DFT results

When La₂PdCuGe₂ in P-6m2 (+0.8% uniaxial strain parallel to [1-100]) is calculated with r²SCAN, the lowest optical phonon at the zone centre (negative if imaginary) is 41.10 cm⁻¹. We ran vdW-DF2 on Nb2GaC MAX phase in P63/mmc (remark: without LO-TO splitting) and found that its highest zone-center phonon frequency is 571 cm⁻¹. We ran r²SCAN on lithium tetraselenophosphate (Li₃PSe₄) in Pmn2₁ (P = 6 GPa) and found that its lowest optical phonon at the zone centre (negative if imaginary) is 25.55 cm⁻¹, its mean electronic relative permittivity is 5.102 and its long-wavelength refractive index (mean over directions) is 2.259. We ran r²SCAN on GeSi₆C in P3m1 (biaxially strained by +1% in the (0001) plane) and found that its volume is 18.3 Å³ per atom. We ran r2SCAN+D3(BJ)-ATM+SOC on CaMgAu2Zn in F222 and found that its density of states within about 0.4 eV of the Fermi level is 0.394 states/eV per atom. When Rb₃KSe₂ in P-4m2 is calculated with r²SCAN, the mean electron effective mass is 0.33 electron masses. We ran SG4 on La₂Cl₃I₃ in P-6 and found that its calculated smallest direct gap is 2.721 eV. We ran r²SCAN on AgCNS in R3m (+1.5% [1-100] uniaxial strain, lateral dimensions fixed) and found that its lowest optical phonon at the zone centre (negative if imaginary) is 52.85 cm⁻¹, its mean electronic relative permittivity is 3.319 and its long-wavelength refractive index (mean over directions) is 1.822. When Mg₂SnGeS₆ in R3 is calculated with GGA-PBEsol, the lowest optical phonon at the zone centre (negative if imaginary) is 89.32 cm⁻¹. We ran rVV10 on SnIn₄S₇ in P-3m1 (in the unit cell of SnIn₄Se₇) (remark: without LO-TO splitting) and found that its highest zone-center phonon frequency is 235 cm⁻¹. We ran GGA-PBEsol on GeSn₃O₈ in Pmmm and found that its volume is 11.5 Å³ per atom. When VNb2TaC4 in Pmmm is calculated with r2SCAN+D3(BJ)-ATM, the density of states within about 0.2 eV of the Fermi level is 0.400 states/eV per atom. We ran optB86b-vdW on Pb₄CdS₅ in I4 (remark: doubtful: it includes the strain energy of another functional's geometry) and found that its formation energy is -0.66 eV per atom. We ran LDA on LaScTa2O8 in C2 and found that its mean electron effective mass is 1.34 electron masses. We ran SG4 on Fr₂RbH₃ in I4/mmm and found that its bulk modulus is 9 GPa. When MgCdS₂ in R-3m is calculated with LDA, the volume is 23.4 Å³ per atom.